compound	symmetry	theory	remark	surface formation energy [J/m^2]
K2N2O5(112)	P1	r2SCAN	may be polar	0.22
InPt2La2(221)	P4/mbm	r2SCAN+rVV10	-	1.25